{"compound": "gas-phase DEA channel yielding ScCl2⁻ and the 2-propyl radical from Sc(iPr)Cl2", "method": "B2GP-PLYP-D3(BJ)//ωB97X-D3(BJ)", "remark": "not checked against measurements", "thermochemical threshold energy at 0 K [eV]": 1.21}